compound; symmetry; system; functional; remark; surface energy σ [J/m2]
InCdSbS; R3m; (11-20) surface, t_film = 11.0 Å; DFT (r2SCAN); -; 0.32
Hf3P; I-4; (100) surface, 10.6 Å film; hybrid DFT (HSE06); doubtful: it includes the strain energy of another functional's geometry; 2.11
Pt6Ni5P; Immm; (001) surface, 11.5 Å film; hybrid DFT (HSE06); doubtful: it includes the strain energy of another functional's geometry; 2.01
orthorhombic SnCd2O4; -; (010) surface, t_film = 9.9 Å; MACE-MPA-0+D3(BJ) (machine-learned potential); -; 1.18